aqueous TaO(OH)₂-OTaO(OH)₂ + HBr reaction (Ta–O cleavage, Ta₂O₅ cluster model), route starting with metal binding of the new group, in 1 M pre-associated etchant with 3 extra explicit solvent waters | ωB97M-V/SMD//B3LYP-D4 (remark: this method missed its lab check; the change with temperature is unreliable; the metal has fewer neighbors than in many solids, so may react far more easily than its film; the metal may hold too few waters; ωB97M-V's barriers on metals are below measured ones; forms with a further bridge, which can be much lower, were left out) | Gibbs free energy of activation ΔG‡ at 80 °C for the greatest climb from the reactants or any previously reached minimum (whether or not on the path): 62.2 kJ/mol | log10 of the pseudo-first-order Eyring rate constant per bond in s⁻¹ at 80 °C and 1 mol/L preassociated etchant: 3.7
clean Si(001)-2×1, band of the wag of SbH2 bonded to Si (one mode per cell) at the reacting site after the step SbH3(g) → SbH2* + H* (at the two atoms of one dimer (bare Si and bare Si)), 2.4 nm² cell | r2SCAN+rVV10 (remark: not checked against measurements; this method's intensities are noisy on Si and Ge, and weak ones by twofold or more; the product may have lower forms) | per-cell infrared absorption intensity for light polarized normal to the surface: 12 km/mol
B20-structured CoSi(001) / TiN(111) (N-terminated) coincidence interface containing interstitial C, solute coverage 1 atom per 1.15 nm², 6:15 coincidence cell, 0° rotation, TiN strained 1.5% and -2.4% | PBEsol (remark: not checked against measurements; an idealized interface, with no sites tried inside the TiN; the interface was relaxed in a higher electronic state) | ground-state-site segregation energy from an interstitial site in bulk CoSi (negative if energetically favourable): -3.80 eV
isolated Cr atom on a suspended pristine 1H-MoSe₂ monolayer | r2SCAN+rVV10 (remark: this method missed its lab check) | −ΔE_ads at the most stable site, relative to the free atom: 1.15 eV | saddle-point energy for passing through, measured from the free-atom limit: 0.71 eV | ΔE at the most stable site vs. bulk Cr: 2.59 eV | transition-state energy of through-layer migration, bulk chromium as reference: 4.46 eV